Calculations on W8Co (I4/mmm) with PET-OMat-S (machine-learned potential) yield a bulk modulus of 266 GPa. Calculations on BN (Fmm2) (+1.5% shear strain between [100] and [010]) with r2SCAN+rVV10 yield an electron effective mass of 0.45 m_e. Calculations on NbSe (P6₃/mmc, hexagonal) with DFT-PBEsol yield an elastic constant C13 of 138.9 GPa, an elastic constant C33 of 298.4 GPa, an elastic constant C44 of 155.9 GPa, a Poisson's ratio (Hill average) of 0.282, a longitudinal speed of sound in a polycrystal of 5.811 km/s and a transverse speed of sound in a polycrystal of 3.204 km/s. Calculations on Sb₂AsS₂ (C2/m, monoclinic) with rev-vdW-DF2 yield a formation energy of -0.26 eV/atom. Calculations on MgScAg2 (P4/mmm) (on the lattice of MgYAg2) with PET-OMat-S (machine-learned potential) yield an elastic constant C44 of 25.75 GPa, a Poisson's ratio (Hill average) of 0.306, a longitudinal speed of sound in a polycrystal of 3.514 km/s, a transverse speed of sound in a polycrystal of 1.857 km/s and an elastic Debye temperature of 222.2 K. With PET-OMat-S (machine-learned potential), we obtain for Ga₂Ir₂La (P4/nmm, tetragonal) a shear modulus (Hill average) of 31.35 GPa, a Young's modulus (Hill average) of 87.07 GPa, an elastic constant C11 of 180.3 GPa, an elastic constant C12 of 96.65 GPa, an elastic constant C13 of 106.8 GPa and an elastic constant C33 of 192.3 GPa. With DFT-PBEsol, we obtain for Ba₅As₃ (P6₃/mcm, hexagonal) (+1.5% biaxial strain in the (0001) plane) a volume of 36.9 Å³/atom. Calculations on CrCsAs₂S₇ (C2, monoclinic) with DFT (r2SCAN) (remark: not the ground state) yield an electron effective mass of 0.45 m_e. Calculations on In₂SrAs₂ (R3̄m, rhombohedral) with SevenNet-l3i5 (machine-learned potential) yield a bulk modulus of 39 GPa. Calculations on MgInCl5 (Immm) with MS0 yield a calculated band gap of 2.67 eV. With DFT-PBEsol, we obtain for ordered RbMo₀.₅W₀.₅Cl₆ (R3̄m, rhombohedral) (+1.5% biaxial strain in the (0001) plane) a volume of 28.0 Å³/atom. With DFT (LDA), we obtain for InCs₂Br₅ (P4/mmm, tetragonal) an elastic constant C33 of 51.53 GPa, an elastic constant C44 of 5.43 GPa, a Poisson's ratio (Hill average) of 0.305, a longitudinal speed of sound in a polycrystal of 2.416 km/s, a transverse speed of sound in a polycrystal of 1.281 km/s and an elastic Debye temperature of 127.6 K. With r2SCAN+SOC, we obtain for VGe (P2₁3, cubic) a volume of 14.2 Å³/atom. With RS-DDH, we obtain for ordered Mg₀.₅Cd₀.₅TlF₃ (P4/mmm, tetragonal) (at 3 GPa) a calculated smallest direct gap of 6.174 eV. With DFT-PBEsol, we obtain for TaZrK₂O₆ (Fm3̄m, cubic) (+1.5% biaxial strain in the (001) plane) a calculated band gap of 0.00 eV. With hybrid DFT (HSE06), we obtain for ordered SnCd₃Se₃Te₀.₅S₀.₅ (Imm2, orthorhombic) (on the lattice of Sn2Ge6Se6TeS) a calculated band gap of 0.00 eV. Calculations on ordered AsSbSe₁.₅Te₁.₅ (Pm, monoclinic) with DFT (r2SCAN) yield a density of states within about 0.2 eV of the Fermi level of 0.119 states/eV per atom. Calculations on K₂TeO₄ (I4/mmm, tetragonal) with hybrid DFT (HSE06) yield a calculated smallest direct gap of 3.550 eV and a hole mass (harmonic mean over directions) of 2.280 m_e. With MACE-MPA-0 (machine-learned potential), we obtain for SnAlZr₆C₂ (Fm3̄m, cubic) a formation energy of -0.58 eV/atom. Calculations on W2IrPt (Pmmm) with DFT (LDA) yield a density of states within about 0.2 eV of the Fermi level of 0.545 states/eV per atom and a mean Fermi velocity of 5.059 10⁵ m/s. Calculations on PdAlCl6 (P-1) with PET-OMAD-S (machine-learned potential) (remark: without LO-TO splitting) yield a highest zone-center phonon of 381 cm-1. With hybrid DFT (HSE06), we obtain for BiCu₂LaO₂Se₂ (Cmm2, orthorhombic) a calculated smallest direct gap of 1.891 eV and a median energy of the optical transitions of 5.872 eV. Calculations on LiS₈ (Cm, monoclinic) (at 1.5 GPa) with OFR2 yield a density of states within about 0.2 eV of the Fermi level of 0.207 states/eV per atom. Calculations on CH₃F₂NOS (P1̄, triclinic) (at 2 GPa) with r2SCAN+D3(BJ) yield an electron effective mass of 1.09 m_e.